* trigonal Ba3Nb2O9Sc [P-3m1, No. 164], neutral barium vacancy (site 1 of 2), 30-atom cell, μi = μi(pure element): HSE06 hybrid DFT (remark: doubtful: it includes the strain energy of another functional's geometry) formation enthalpy 2.79 eV
* monoclinic O8Ru3Ti [P2/m, No. 10], neutral oxygen vacancy (site 2 of 4), 48-atom cell, μi = μi(pure element): SevenNet-0 (machine-learned potential) formation enthalpy 2.96 eV
* triclinic As4BGa3 [P1, No. 1], neutral arsenic vacancy (site 1 of 4), 32-atom cell, μi = μi(pure element): r2SCAN+D3(BJ) (remark: doubtful: it includes the strain energy of another functional's geometry) formation enthalpy 3.18 eV
* monoclinic K2Li2O4Pb [C2/m, No. 12], neutral potassium interstitial, 27-atom cell, μi = μi(pure element): r2SCAN meta-GGA formation enthalpy 1.87 eV
* orthorhombic AsIn6P5 [Pmm2, No. 25], neutral phosphorus vacancy (site 1 of 3), 24-atom cell, μi = μi(pure element): PET-OMat-S (machine-learned potential) formation enthalpy 2.17 eV
* ScZrTaO6 [P42nm], neutral Ta vacancy, 36-atom cell, from the pure elements: r2SCAN meta-GGA formation enthalpy 18.89 eV
* tetragonal FeIn2S4 [I-42m, No. 121], neutral sulfur interstitial, 35-atom cell, μi = μi(pure element): HSE06 hybrid DFT (remark: doubtful: it includes the strain energy of another functional's geometry) formation enthalpy 1.86 eV
* tetragonal AlGa2InSb4 [I-42m, No. 121], neutral interstitial hydrogen, 32-atom cell, μi = μi(pure element): LAK (remark: doubtful: it includes the strain energy of another functional's geometry) formation enthalpy 1.68 eV
* cubic MoRhZr2 [Fm-3m, No. 225], neutral zirconium on the rhodium site, 32-atom cell, μi = μi(pure element): DFT (PBEsol) formation enthalpy 1.87 eV
* In5Ga3As4Sb4 [P1], neutral Ga-on-In antisite (site 2 of 5), 32-atom cell, from the pure elements: r2SCAN meta-GGA formation enthalpy -0.09 eV
* tetragonal BFe2SiY [I4mm, No. 107], neutral iron vacancy, 25-atom cell, μi = μi(pure element): r2SCAN+rVV10 (remark: doubtful: it includes the strain energy of another functional's geometry) formation enthalpy 2.17 eV
* monoclinic As3HfLaZn [P21/m, No. 11], neutral arsenic vacancy (next to 2 Hf, 3 La and 1 Zn), 24-atom cell, μi = μi(pure element): OFR2 (remark: doubtful: it includes the strain energy of another functional's geometry) formation enthalpy 2.57 eV
* trigonal CuGaMg3Y3Zn [P3, No. 143], neutral magnesium vacancy, 27-atom cell, μi = μi(pure element): DFT (PBEsol) formation enthalpy 1.77 eV
* monoclinic Mo3S6Te2W [Pm, No. 6], neutral molybdenum vacancy (site 3 of 3), 24-atom cell, μi = μi(pure element): rVV10 formation enthalpy 4.50 eV
* monoclinic Hf2S3Se [Pm, No. 6], neutral hafnium interstitial, 24-atom cell, μi = μi(pure element): WC (remark: doubtful: it includes the strain energy of another functional's geometry) formation enthalpy -1.24 eV
* tetragonal Al2Ga3N8Sc3 [P-4, No. 81], neutral nitrogen vacancy (next to 1 Al, 2 Ga and 1 Sc), 32-atom cell, μi = μi(pure element): SevenNet-0 (machine-learned potential) formation enthalpy 3.79 eV
* trigonal AsB3P2 [P3m1, No. 156], neutral boron vacancy (next to 1 As and 3 P), 24-atom cell, μi = μi(pure element): DFT (PBEsol) formation enthalpy 3.19 eV
* tetragonal Cu2O8Sr5 [I4/mmm, No. 139], neutral interstitial nitrogen, 45-atom cell, μi = μi(pure element): r2SCAN meta-GGA formation enthalpy 2.92 eV
* tetragonal Cu3O4Sr [P4/mmm, No. 123], neutral strontium interstitial, 32-atom cell, μi = μi(pure element): optPBE-vdW (remark: doubtful: it includes the strain energy of another functional's geometry) formation enthalpy -3.20 eV
* monoclinic FeIr2 [P21/m, No. 11], neutral iron vacancy, Ir-rich environment, 24 atoms per supercell: DFT (PBEsol) formation enthalpy 2.06 eV
* Zr2VAl3 [R-3m], neutral V vacancy, 24-atom cell, from the pure elements: r2SCAN+D3(BJ)-ATM+SOC (remark: doubtful: it includes the strain energy of another functional's geometry) formation enthalpy 1.91 eV
* Sc2IrBiO8 [Cmmm], neutral O vacancy (next to 1 Bi, 1 Ir and 1 Sc), 24-atom cell, from the pure elements: DFT (PBEsol) (remark: not the ground state) formation enthalpy 2.73 eV
* hexagonal Se2Zr [P63/mmc, No. 194], neutral selenium vacancy (site 2 of 2), Se-rich environment, 36 atoms per supercell: r2SCAN+D3(BJ) formation enthalpy 2.15 eV
* rhombohedral Ge2SSn2Te3 [R3m, No. 160], neutral tin vacancy (3-fold site), 32-atom cell, μi = μi(pure element): r2SCAN+rVV10 (remark: doubtful) formation enthalpy 0.49 eV
* Cd5HgTe6 [P1], neutral Te vacancy (site 2 of 6), 24-atom cell, from the pure elements: DFT (PBEsol) formation enthalpy 1.89 eV
* tetragonal Pd12Ti3Y [P4/mmm, No. 123], neutral palladium vacancy (site 2 of 5), 32-atom cell, μi = μi(pure element): DFT (PBEsol) formation enthalpy 2.34 eV
* tetragonal Ge2V [I4/mmm, No. 139], neutral interstitial boron, V-rich environment, 27 atoms per supercell: r2SCAN meta-GGA formation enthalpy 1.00 eV
* Zr2AgAl2 [P4/mbm], neutral Ag-on-Al antisite, 40-atom cell, from the pure elements: optB88-vdW (remark: doubtful: it includes the strain energy of another functional's geometry) formation enthalpy 1.26 eV
* tetragonal Ba2GaNbO6 [P4/mmm, No. 123], neutral oxygen vacancy (next to 2 Ga), 30-atom cell, μi = μi(pure element): DFT (PBEsol) formation enthalpy 4.27 eV
* orthorhombic Al6CuRu5 [Immm, No. 71], neutral interstitial nitrogen, 24-atom cell, μi = μi(pure element): HSE06 hybrid DFT (remark: doubtful: it includes the strain energy of another functional's geometry) formation enthalpy 1.18 eV
* monoclinic PtY2Zn5 [P21/m, No. 11], neutral zinc on the platinum site, 32-atom cell, μi = μi(pure element): SOGGA11 (remark: doubtful: it includes the strain energy of another functional's geometry) formation enthalpy 1.40 eV
* tetragonal AgAu2Mg2Sc2Zn [P-4m2, No. 115], neutral magnesium vacancy, 32-atom cell, μi = μi(pure element): PET-MAD-S 1.6 (machine-learned potential) formation enthalpy 1.49 eV